DFT (PBE) gives a neutral titanium monovacancy (VTi) in TaTiCN [No. 160] (28-atom supercell, referenced to the pure elements) a defect formation energy of 3.78 eV.
DFT (PBEsol) gives a neutral oxygen monovacancy (VO) (site 1 of 2) in TiSrO3 [No. 38] (40-atom supercell, referenced to the pure elements) a defect formation energy of 5.28 eV.
DFT (r2SCAN) gives a neutral oxygen monovacancy (VO) (site 1 of 2) in GaLu3O6 [No. 148] (40-atom supercell, referenced to the pure elements) a defect formation energy of 6.24 eV.
PBEsol+D3 gives a neutral selenium monovacancy (VSe) in a sheet of GaSe (Se-rich case, periodic cell with 36 atoms) a defect formation energy of 2.78 eV.